First-principles data

Calculations on Zn2InGaAl2Sn2N8 (#7) with r²SCAN+rVV10 yield an atomic volume of 12.5 Å³ per atom.

With r2SCAN, we obtain for Ra2HfTiO6 (#225) a calculated band gap of 2.86 eV.